Compound, Space group, System, Theory, Remark, log₁₀(N_vac/N_host) for a trapped P fraction of 0.5 at T = 100 °C, log₁₀(N_vac/N_host) for a trapped P fraction of 0.5 at T = 400 °C, log₁₀(N_vac/N_host) for a trapped P fraction of 0.5 at T = 800 °C
RuO2, P42/mnm, P trapped at a vacancy of O, r2SCAN+rVV10 on rescaled r2SCAN geometries, "not checked against measurements; run without spin, though r2SCAN would give the crystal moments", -29.6, -16.5, -10.5
Ni₃Al (trinickel aluminide), Pm3̄m, phosphorus trapped by the nickel vacancy, PBEsol on rescaled r2SCAN geometries, "not checked against measurements; run without spin, though r2SCAN would give the crystal moments", -43.6, -24.8, -16.1
ZrN (zirconium mononitride), Fm3̄m, phosphorus trapped by the zirconium vacancy, r²SCAN, not checked against measurements, -35.6, -20.0, -12.8